[PBEsol on r2SCAN+rVV10 geometries] a shorted capacitor of wurtzite Al0.67Sc0.33N (0001) between Ti-ended TiN(111) electrodes, 8 cation planes thick, ordered alloy with zigzag chains of the rarer cation, rock-salt TiN strained to fit the film, single domain, with Al in place of the metal of the electrode's first plane at its top interface, polarized away from the top interface (remark: not checked against measurements; the electrode is strained by up to 5.6%; an interface reacted): shift of the top interface's electron barrier from the unmodified interface's = -0.20 eV
[RPBE on r2SCAN+rVV10 geometries] (0001)-oriented wurtzite Al0.67Sc0.33N between shorted (110)-oriented molybdenum electrodes, 8 cation planes thick, ordered alloy with zigzag chains of the rarer cation, bcc Mo strained to fit the film, abrupt single-domain model, with Nb in place of the metal of the electrode's first plane at its top interface, polarized toward the top interface (remark: not checked against measurements): shift of the top interface's electron barrier from the unmodified interface's = -0.06 eV